Task: estimate the HISS result for N_O with added H near the a-SiO₂/a-InGaZnO₄ interface (3.0 Å from interface 1 on the amorphous InGaZnO₄ side) (remark: one site in one model; a metastable level in HSE06; the glass itself may hold the carrier; the passivant doesn't stay bonded at the defect; includes a wider rearrangement of the stack; an unsure charge correction; its depth differs with its charge; the same calculation in HSE06 missed its lab check).
Answer: (+4/+3) charge transition level above the VBM of amorphous InGaZnO₄ 3.53 eV